Simulation summary

compound, case, functional, remark, result
unsupported 8-cation-layer (101) slab cleaved from ferroelectric o-HfO₂ (Pca21), "polar along c, 1 N_O (positive face) and 1 F_O (negative face) per 36 Å² surface cell", HSE06 on r2SCAN+rVV10 geometries, not checked against measurements; the k-mesh can miss a band edge, ionization potential (IP) on the positive-polarization side 7.05 eV; ionization potential of the negatively polarized surface 7.78 eV; EA (positive polar face) 2.16 eV; EA (negative polar face) 2.89 eV; theoretical electronic band gap (counting any surface states) 4.89 eV
B3-type GaN:Ge with cation-site occupancies of 6.25% Ge and 2.08% compensating vacancies, "fully relaxed Ga₄₄Ge₃N₄₈ supercell, one special quasi-random structure", HSE06 on r2SCAN+rVV10 geometries, this method missed its lab check, theoretical electronic band gap (counting any defect levels) 2.06 eV